Computed values

formula & system & method & remark & RA_doped − RA_clean [fΩ m²] & resistance–area product (RA) [fΩ m²] & mean electron reflection probability [%] & specific Landauer conductance (per unit area) [×10¹⁵ S/m²] \\
\hline
C at the Σ19 (331)[1-10] symmetric tilt grain boundary in fcc Cu & at interstitial sites, 3.59 atoms nm⁻² of solute & LAK + Landauer transport & the same calculation in r2SCAN missed its lab check on pure metals' clean boundaries; may not be converged & 0.153 & 0.417 & 32.5 & 0.7800 \\
Mg at the Σ19 (331)[1-10] symmetric tilt grain boundary in fcc Al & substituted for Al, areal solute concentration 2.88 atoms/nm² & r2SCAN + Landauer transport & this method missed its lab check on pure metals' clean boundaries; may not be converged & 0.061 & 0.434 & 37.4 & 0.8604 \\
Ti at the Σ9 (114)[1-10] symmetric tilt grain boundary in fcc Ir & substituted for Ir, areal solute concentration 0.8 atoms/nm² & PBEsol + Landauer transport & the same calculation in r2SCAN missed its lab check on pure metals' clean boundaries; a lower structure may exist; may not be converged & 0.032 & 0.575 & 54.2 & 0.9430 \\
N at the Σ5 (210)[001] symmetric tilt grain boundary in bcc W & interstitial, 1.11 solute atoms per nm² & PBEsol + spin-orbit coupling + Landauer transport & the same calculation in r2SCAN missed its lab check on pure metals' clean boundaries; the functionals differ widely on the added resistance; may not be converged & -0.040 & 1.56 & 55.2 & 0.3545 \\